Simulation summary

Crystal, Symmetry, Method, Remark, Energy of formation [eV per atom]
LiMnNbO4, P4322, GGA-PBEsol, not the ground state, -2.20
LaLu2SbO6, R32, AM05, doubtful: it includes the strain energy of another functional's geometry, -2.83